{"formula": "glassy InGaZnO₄", "case": "In atom (with a share of the trapped electrons; neighbours O at 2.08, 2.19, 2.27 and 2.47 Å; nearest metal In at 2.82 Å; 1.87 Å from the defect) at an O vacancy (charge 0; the missing O was bonded to 3 In and 1 Ga; nearest metals In at 1.9 Å, In at 2.0 Å, In at 2.5 Å, Ga at 2.5 Å and Ga at 2.9 Å)", "xc": "LAK on r2SCAN geometries", "remark": "such values missed their lab check, which had only other elements; a learned potential made the glass", "¹¹⁵In quadrupolar coupling constant C_Q [MHz]": -330, "asymmetry parameter η of the electric field gradient tensor": 0.50}